First-principles data

At the HSE06 hybrid DFT level, cubic V2MoCr [Fm-3m] (+0.75% uniaxial deformation along [110]) shows a V/N of 13.0 Å3/atom.
According to DFT (PBEsol), hexagonal Nb2Si [P6_3/mmc] has a D(E) averaged from about 0.2 eV below to about 0.2 eV above E_F of 0.846 states/eV per atom, a free-carrier plasma energy averaged over all directions of 4.916 eV, an intraband plasma energy for polarisation parallel to the basal plane of 4.913 eV, a c-axis Drude plasma frequency of 4.921 eV, an orientationally averaged ρλ figure of merit of 9.657 10⁻¹⁶ Ω m² and an in-plane ρλ product of 8.879 10⁻¹⁶ Ω m².